Calculated properties

r²SCAN run on Ni2Si in Pnma, Ar migration by the interstitial mechanism, at rest Ar takes a site of Si and pushes that atom out, at the highest saddle for diffusion along [010], Ar next to 5 Ni and 3 Si, host Ni displaced off the lattice sites finished: vibrational quantum of Ar for the lower of two modes orthogonal to the reaction coordinate (rigid host) = 26 meV, energy ħω of the higher of the two Ar modes transverse to the diffusion path (frozen lattice) = 40 meV
r²SCAN run on TiSi2 in Cmcm, Ar trapped at a vacancy of Si, the lowest of the inequivalent Si sites, Ar next to 4 Ti and 8 Si finished: Ar vibrational energy ħω (lowest of three modes, frozen host lattice) = 19 meV, second-lowest of the three local vibrational mode energies of Ar (host atoms fixed) = 30 meV, highest vibrational mode energy ħω of Ar (host atoms fixed) = 30 meV
r²SCAN run on IrO2 in P42/mnm, Ar at an interstitial site, most stable site, Ar next to 6 O and 6 Ir finished: Ar vibrational energy ħω (lowest of three modes, frozen host lattice) = 29 meV, second-lowest of the three local vibrational mode energies of Ar (host atoms fixed) = 45 meV, highest vibrational mode energy ħω of Ar (host atoms fixed) = 54 meV
r²SCAN run on WN in Pm-3m, argon trapped by the nitrogen vacancy, Ar next to 4 W and 8 N finished: Ar vibrational energy ħω (lowest of three modes, frozen host lattice) = 12 meV, second-lowest of the three local vibrational mode energies of Ar (host atoms fixed) = 45 meV, highest vibrational mode energy ħω of Ar (host atoms fixed) = 45 meV
r²SCAN run on Ti5Si3 in P63/mcm, Ar at an interstitial site, most stable site, Ar next to 6 Ti finished: Ar vibrational energy ħω (lowest of three modes, frozen host lattice) = 25 meV, second-lowest of the three local vibrational mode energies of Ar (host atoms fixed) = 25 meV, highest vibrational mode energy ħω of Ar (host atoms fixed) = 26 meV